DFT results

r²SCAN predicts that AlSb (#216) ([110] tensile deformation with full transverse and shear relaxation) has a distance between the Al-Sb neighbours that the load stretches most (at 12.5% tensile strain) of 2.801 Å, a distance between the Al-Sb neighbours that the load stretches most (at 15% tensile strain) of 2.831 Å, a distance between the Al-Sb neighbours that the load stretches most (at 17.5% tensile strain) of 2.861 Å, a distance between the Al-Sb neighbours that the load stretches most (at 20% tensile strain) of 2.892 Å, a distance between the Al-Sb neighbours that the load stretches most (at 22.5% tensile strain) of 2.918 Å and a distance between the Al-Sb neighbours that the load stretches most (at 25% tensile strain) of 2.941 Å.